Computed values

## amorphous InGaZnO4 with 6.9 OH per nm², reaction O-Si(SiCl3)Cl2* + H2O → O-Si(SiCl3)Cl(OH)* + HCl (co-reactant's ligand exchange; following O-H* + Si2Cl6 → O-Si(SiCl3)Cl2* + HCl; the grafted Si is bonded to one O of the surface; SiCl3 = trichlorosilyl), 1.16 nm² cell
rev-vdW-DF2//r2SCAN+rVV10 results
remark: not checked against measurements; one patch of a glass that a learned potential made
adsorption energy before reaction (negative if bound): -0.63 eV
reaction energy (from the separated reactants to the separated products): -0.10 eV
reaction energy (from the separated reactants to the separated products, at the best site found): -0.32 eV
reaction energy (from the separated reactants to the adsorbed products, before desorption): -0.44 eV
desorption energy of the gaseous product: 0.34 eV

## α-quartz SiO$_2$(0001) surface with a geminal silanol density of 9.7 nm⁻², ordered monolayer of the silanetriol C6H8O3Si (O-H* + R-Si(OH)3 → O-Si(OH)2R* + H2O, R = phenyl), 3.25 molecules per nm², 2 per cell
optB88-vdW on rev-vdW-DF2 geometries results
remark: this kind of calculation missed its lab check; such changes were mostly too negative; the silanes aren't cross-linked
change in work function on coating (the step in the vacuum level, with no band bending): -1.48 eV